Simulation summary

Q: What does r2SCAN meta-GGA give for MgGa2HfO6 (R3)?
A: The mh* (ab plane) is 4.9 mₑ and the hole effective mass along the c axis is 5.7 mₑ.

Task: estimate the r2SCAN+rVV10 result for C10H14N4O2 (Cc, #9).
Answer: a-axis hole mass mh,a 3.9 mₑ, hole effective mass mh* normal to the (001) plane 14 mₑ and hole effective mass along the b axis 18 mₑ

Q: What does r2SCAN+U give for SrCa3Mn3TiO12 (Amm2, #38)?
A: The a-axis hole mass mh,a is 1.4 mₑ, the hole effective mass along the c axis is 2.1 mₑ and the hole effective mass along the b axis is 2.1 mₑ.

Task: estimate the r2SCAN+U result for MgZn4Co6O16 (Cm, #8).
Answer: a-axis hole mass mh,a 6.9 mₑ and hole effective mass along the b axis 7.8 mₑ